At the DD-r2SCAN level, the Ta–Ba complex (Ta_Hf–Ba_Hf) in baddeleyite-type hafnium dioxide (N↑ − N↓ equivalent to 1 μB at q = 0 and 0 μB at q = -1, higher-lying local minimum at q = -1) (remark: one charge is never the lowest (negative U); such barriers missed their lab check, and real ones can be far lower) shows a classical barrier to electron trapping by the defect in charge state 0, from configuration-coordinate curves of 1.26 eV and an electron capture barrier from Marcus theory (initial charge state 0) of 1.69 eV.
According to DD-r2SCAN, the Mg–C complex (Mg_Si–C_Si) in 4H-carborundum (on two quasi-cubic Si lattice sites, total spin moment 1 μB in the -1 charge state and 0 μB in the -2 charge state) (remark: such barriers missed their lab check, and real ones can be far lower) has a classical barrier to electron trapping by the defect in charge state -1, from configuration-coordinate curves of 0.87 eV, an electron capture barrier from Marcus theory (initial charge state -1) of 1.02 eV and a Marcus-theory energy barrier to hole capture, initial charge -2 of 0.87 eV.
At the DD-r2SCAN level, Ca on Ga's site next to a vacancy of Ga in beta-Ga2O3 (C2/m) (on the Ga site with 4 O neighbours at a mean 1.84 Å and the Ga site with 6 O neighbours at a mean 2.00 Å, net spin 2 μB at charge +2 and 1 μB at charge +1, in a metastable form at charge +2 and +1) (remark: one charge is never the lowest (negative U); the same atoms are lower as another defect; may be a broken-symmetry spin state; the host also self-traps holes; from an extrapolated curve; such barriers missed their lab check, and real ones can be far lower) shows a hole capture barrier Eb (classical, CCD, initial charge state q = +1) of 0.03 eV and a Marcus-theory energy barrier to hole capture, initial charge +1 of 0.04 eV.
At the r²SCAN level, the Be–Li complex (Be_i–Li_Ga) in hexagonal gallium mononitride (spin-polarized, total moment 1 μB at charge state +1 and 0 μB at charge state 0) (remark: it has rearranged away from the named sites; the same atoms are lower as another defect; one charge would lose its carrier to a band; depends on the cell's size; such barriers missed their lab check, and real ones can be far lower) shows a hole capture barrier Eb (classical, CCD, initial charge state q = 0) of 0.14 eV.
At the HSE level, a native O interstitial in m-zirconium oxide (spin-polarized, total moment 0 μB at charge state 0 and 1 μB at charge state -1) (remark: a lower electronic state was found; one charge is never the lowest (negative U); one vibration describes it poorly; from an extrapolated curve; such barriers missed their lab check, and real ones can be far lower) shows a classical barrier to electron trapping by the defect in charge state 0, from configuration-coordinate curves of 0.19 eV and an electron capture barrier from Marcus theory (initial charge state 0) of 0.07 eV.
At the r²SCAN level, the vacancy–La complex (V_O–La_Zr) in HfZrO4 (hafnium zirconate) (Pc) (on the O sublattice with 1 Hf and 2 Zr neighbours, average bond length 2.11 Å, total magnetization 1 μB for q = -2 and 0 μB for q = -3) (remark: one charge is never the lowest (negative U); such barriers missed their lab check, and real ones can be far lower) shows a classical barrier to electron trapping by the defect in charge state -2, from configuration-coordinate curves of 0.14 eV and an electron capture barrier from Marcus theory (initial charge state -2) of 0.14 eV.
At the HSE level, N on O's site next to Sn on Ga's site in InGaZnO4 (P2/m) (with its cations ordered, on the O site with 2 Ga + 2 Zn neighbours at a mean 2.03 Å, net spin 1 μB at charge +1 and 0 μB at charge 0, in a metastable form at charge 0) (remark: such barriers missed their lab check, and real ones can be far lower) shows a classical barrier to electron trapping by the defect in charge state +1, from configuration-coordinate curves of 0.06 eV, an electron capture barrier from Marcus theory (initial charge state +1) of 0.09 eV, a hole capture barrier Eb (classical, CCD, initial charge state q = 0) of 0.07 eV and a Marcus-theory energy barrier to hole capture, initial charge 0 of 0.02 eV.
At the HISS level, the Hf–F complex (Hf_Si–F_O) in quartz (silicon(IV) oxide) (P3221) (N↑ − N↓ equivalent to 0 μB at q = +1 and 1 μB at q = 0, higher-lying local minimum at q = 0) (remark: it has rearranged away from the named sites; one charge is never the lowest (negative U); one vibration describes it poorly; from an extrapolated curve; such barriers missed their lab check, and real ones can be far lower) shows a classical barrier to electron trapping by the defect in charge state +1, from configuration-coordinate curves of 0.02 eV.